Calculations on RhCoHgAl in F-43m, No. 216 with PBEsol yield an electronic density of states near the Fermi level (within about 0.4 eV) of 0.889 states/eV per atom, a spin polarization around the Fermi energy of -17.73 % and a maximum atom-resolved spin moment of 0.234 μB. With LDA, we obtain for Ag2La4HgSn in Pmmm an electronic density of states near the Fermi level (within about 0.4 eV) of 0.893 states/eV per atom and a Γ-point frequency of the computational cell's topmost phonon branch of 145.8 cm⁻¹. With r2SCAN+SOC, we obtain for a neutral Ge-site vacancy (next to 5 Ge, 1 Nb and 4 Ti) in Ti3NbGe8 in C222, No. 21 (cell size N_atoms = 24) an electronic density of states near the Fermi level (within about 0.4 eV) of 0.438 states/eV per atom. Calculations on a neutral Fe-on-Al antisite defect in Fe2GaAl in Fm-3m, No. 225 (cell size N_atoms = 32) with SCAN+rVV10 (remark: doubtful: the cells may be in different spin or electronic states, so their differences needn't come from the stated change) yield an electronic density of states near the Fermi level (within about 0.4 eV) of 0.958 states/eV per atom, a spin polarization around the Fermi energy of -47.91 %, a total spin moment ms of the cell of 30.41 μB and a maximum atom-resolved spin moment of 2.573 μB. With HSE06, we obtain for Br substituting for O in infinite-layer SrCuO2 in P4/mmm (1 in 16) an electronic density of states near the Fermi level (within about 0.4 eV) of 0.131 states/eV per atom. With vdW-DF3-opt2, we obtain for SrRuP in P4/nmm, No. 129 an electronic density of states near the Fermi level (within about 0.4 eV) of 0.531 states/eV per atom. With r2SCAN, we obtain for Mn7RuN8 in Fmmm (close pair) (remark: not the ground state) an electronic density of states near the Fermi level (within about 0.4 eV) of 0.385 states/eV per atom, a spin polarization around the Fermi energy of 63.87 %, a total spin moment ms of the cell of 53.65 μB and a maximum atom-resolved spin moment of 3.530 μB. With HSE12, we obtain for SrMg6AlIn in P4mm, No. 99 an electronic density of states near the Fermi level (within about 0.4 eV) of 0.303 states/eV per atom. With r2SCAN, we obtain for a neutral vanadium-site vacancy in HfVAl2 in P4/mmm, No. 123 (cell size N_atoms = 32) an electronic density of states near the Fermi level (within about 0.4 eV) of 0.665 states/eV per atom. Calculations on Ag8As in I4/mmm, No. 139 with HISS yield an electronic density of states near the Fermi level (within about 0.4 eV) of 0.234 states/eV per atom. Calculations on Pb substituting for Sn (site 1 of 2) in In5Sn3 in P4/mmm (16.7% Pb) with HISS yield an electronic density of states near the Fermi level (within about 0.4 eV) of 0.425 states/eV per atom. With HSEsol, we obtain for Sn at the Al position in Ag5Al in Cm, No. 8 (substituted fraction x = 1/6) an electronic density of states near the Fermi level (within about 0.4 eV) of 0.223 states/eV per atom.